DFT results

- Cs2 Ni1 P2 (space group Cmcm, orthorhombic): GGA-PBE average volume per atom 30.6 A^3/atom
- Cd1 Hg1 S1 Te1 (space group R3m, rhombohedral): GGA-PBE average volume per atom 31.5 A^3/atom